r²SCAN predicts that the (11-20) zirconium carbosulfide MAX phase surface (No. 194) (d_slab = 6.8 Å) has an electron work function of 3.21 eV.